DFT results

Task: estimate the r²SCAN result for an O atom (bonded to 1 Ga and 2 Zn; to 1 Ga and 3 Zn without the defect; 3.32 Å from the defect) at interstitial H (charge +1; as a hydroxyl; nearest metals In at 2.5 Å, Zn at 2.6 Å, In at 2.6 Å, Zn at 2.7 Å and Ga at 2.9 Å) in InGaZnO4 in a low-density amorphous state at 5.53 g/cm³ (remark: not checked against measurements; a learned potential made the glass; includes a lasting rearrangement of the glass; without the cell's charged background, about 0.2 eV higher per unit of positive charge; with the core hole its sign may differ).
Answer: initial-state oxygen 1s core-electron binding energy minus its mean value in the film without defects -0.13 eV and initial-state chemical shift of the O 1s XPS binding energy from the same atom's defect-free value -0.31 eV